DFT results

When the H_i defect in ZrO2 (P42/nmc) is calculated with DD-RSH-CAM (remark: this method missed its lab check), the maximum stable charge state is 1 e and the lowest stable charge state is -1 e.
We ran DFT-HSE06 on the Mo_In defect in bixbyite In2O3 (Ia-3) (on the 24d site with 6 O neighbours at a mean 2.19 Å) (remark: a lower state may be missing; a further charge may be stable) and found that its maximum stable charge state is 3 e and its lowest stable charge state is 0.00 e.
We ran r²SCAN+rVV10 with HSE06 band edges on interstitial Mg in 1T-HfS2 (P-3m1) (remark: a further charge may be stable; a lower state may be missing) and found that its maximum stable charge state is 2 e and its lowest stable charge state is 0.00 e.
We ran DFT-HSE06 on the Mg_Zr defect in ZrHfO4 (P21) (an ordered alloy) (remark: a further charge may be stable) and found that its maximum stable charge state is 0.00 e and its lowest stable charge state is -2 e.
We ran DFT-HSE06 on the Cr_Ga defect in beta-Ga2O3 (C2/m) (on the 4i site with 6 O neighbours at a mean 2.00 Å) (remark: this method missed its lab check) and found that its maximum stable charge state is 1 e and its lowest stable charge state is 0.00 e.
When the F_i defect in zinc blende CdS (F-43m) is calculated with DD-RSH-CAM (remark: a lower state may be missing; this method missed its lab check), the maximum stable charge state is 1 e and the lowest stable charge state is -1 e.
We ran DD-RSH-CAM on the Se_O defect in rock salt MgO (remark: a further charge may be stable; the carriers may be the host's own; a charge may not be stable) and found that its maximum stable charge state is 4 e.
When the K_i defect in romarchite (SnO) is calculated with r²SCAN+rVV10 with HSE06 band edges (remark: a lower state may be missing; this method missed its lab check), the maximum stable charge state is 1 e and the lowest stable charge state is 0.00 e.
We ran DD-RSH-CAM on the Ta_Al defect in Al7BN8 (Cm) (an ordered alloy, on the 4b site with 4 N neighbours at a mean 1.90 Å) (remark: a further charge may be stable) and found that its maximum stable charge state is 2 e.
We ran DD-RSH-CAM on the As_Y defect in Al3YN4 (Cm) (an ordered alloy) (remark: a further charge may be stable) and found that its maximum stable charge state is 2 e and its lowest stable charge state is 0.00 e.
When the Mo_Y defect in yttrium aluminum garnet (Al5Y3O12) is calculated with DD-RSH-CAM, the maximum stable charge state is 3 e and the lowest stable charge state is -1 e.
When the Hf_Mo defect in 3R-MoS2 (R3m) is calculated with r²SCAN+rVV10 with HSE06 band edges (remark: a further charge may be stable), the maximum stable charge state is 0.00 e and the lowest stable charge state is -2 e.
When the Li_Cd defect in cadmoselite (CdSe) is calculated with DFT-HSE06 (remark: a further charge may be stable; not checked against measurements), the maximum stable charge state is 1 e and the lowest stable charge state is -1 e.
When interstitial Pd in alpha-quartz SiO2 (P3221) is calculated with DFT-HSE06 (remark: a lower state may be missing; this method missed its lab check), the maximum stable charge state is 2 e and the lowest stable charge state is -2 e.
We ran DD-RSH-CAM on the As_La defect in hexagonal La2O3 (P-3m1) (remark: a further charge may be stable) and found that its maximum stable charge state is 2 e and its lowest stable charge state is 0.00 e.
When Ca on Ti's site in anatase TiO2 (I41/amd) is calculated with DFT-HSE06 (remark: a further charge may be stable), the maximum stable charge state is 2 e and the lowest stable charge state is -2 e.
We ran DD-RSH-CAM on Hf on Zn's site in wurtzite ZnO (P63mc) (remark: a further charge may be stable) and found that its maximum stable charge state is 2 e and its lowest stable charge state is 0.00 e.
We ran r²SCAN with HSE06 band edges on the As_In defect in Al7InN8 (Cm) (an ordered alloy) (remark: a further charge may be stable) and found that its maximum stable charge state is 2 e and its lowest stable charge state is 0.00 e.
We ran r²SCAN with HSE06 band edges on the Na_Ge defect in GeSi3 (P-4m2) (an ordered alloy) (remark: a further charge may be stable; this method missed its lab check) and found that its maximum stable charge state is 1 e and its lowest stable charge state is -1 e.
We ran DD-RSH-CAM on Si on O's site in HfO2 (Pca21) (on the 4a site with 3 Hf + 1 O neighbours at a mean 2.21 Å) (remark: a further charge may be stable) and found that its maximum stable charge state is 6 e and its lowest stable charge state is -2 e.
We ran DD-RSH-CAM on the N_Si defect in diamond cubic Si (remark: this method missed its lab check) and found that its maximum stable charge state is 1 e and its lowest stable charge state is -1 e.
We ran DFT-HSE06 on the Cu_i defect in tetragonal TiPbO3 (remark: a lower state may be missing; a charge may not be stable; a further charge may be stable; this method missed its lab check) and found that its maximum stable charge state is 3 e.
We ran DFT-HSE06 on the Ag_i defect in cubic GaAs (remark: a lower state may be missing; this method missed its lab check) and found that its maximum stable charge state is 1 e and its lowest stable charge state is 0.00 e.
When the Ta_B defect in cubic BN is calculated with DD-RSH-CAM, the maximum stable charge state is 2 e and the lowest stable charge state is 0.00 e.
When the Sr_Ge defect in zinc blende GeSi is calculated with r²SCAN with HSE06 band edges (remark: a further charge may be stable), the maximum stable charge state is 0.00 e.
When the Fe_Sb defect in rhombohedral Sb2Te3 is calculated with DFT-HSE06 (remark: a further charge may be stable; this method missed its lab check), the maximum stable charge state is 0.00 e and the lowest stable charge state is -1 e.
We ran DD-RSH-CAM on the Be_Al defect in Al7GaN8 (Cm) (an ordered alloy, on the 4b site with 4 N neighbours at a mean 1.89 Å) (remark: a further charge may be stable; this method missed its lab check) and found that its maximum stable charge state is 0.00 e and its lowest stable charge state is -1 e.
When the B_F defect in rhombohedral YOF is calculated with DFT-HSE06, the maximum stable charge state is 4 e.
When Cd on W's site in free-standing monolayer 2H-WSe2 is calculated with DFT-HSE06, the highest stable charge state is 1 e and the most negative stable charge state is -1 e.
When the Mg_i defect in 2H-MoSe2 is calculated with r²SCAN+rVV10 with HSE06 band edges (remark: a further charge may be stable; a lower state may be missing), the maximum stable charge state is 2 e and the lowest stable charge state is 0.00 e.
We ran DD-RSH-CAM on the Cl_i defect in fluorite CeO2 (remark: a lower state may be missing; a further charge may be stable; this method missed its lab check) and found that its maximum stable charge state is 5 e and its lowest stable charge state is -1 e.
When the Ge_Te defect in Te-I is calculated with r²SCAN+rVV10 with HSE06 band edges (remark: a further charge may be stable; this method missed its lab check), the maximum stable charge state is 0.00 e and the lowest stable charge state is -2 e.